crystal	space group	functional	result
Mo8Ni2Ta	C2/m	SevenNet-l3i5 (machine-learned potential)	heat of formation -0.03 eV per atom
RbAlAsH	P63mc	PET-OMAD-S (machine-learned potential)	bulk modulus K 35 GPa